Pb(111) on lithium niobate-structured LiNbO3(11−20) was studied in r²SCAN+rVV10, where its equilibrium interface separation deq equals 2.61 Å.